## Al₂ZnLa₄ in R3̄m
r2SCAN results
optical dielectric constant (real part, 633 nm): -3.0
imaginary part of the dielectric function at 633 nm: 19

## Cu₂Pd₉Zr in P4/mmm
r2SCAN results
optical dielectric constant (real part, 633 nm): -5.2
imaginary part of the dielectric function at 633 nm: 20

## Hf₈C₅ in R3̄m
r2SCAN results
optical dielectric constant (real part, 633 nm): 4.6
imaginary part of the dielectric function at 633 nm: 13

## TlMgLi₂ in Fm3̄m
r2SCAN results
optical dielectric constant (real part, 633 nm): 4.9
imaginary part of the dielectric function at 633 nm: 26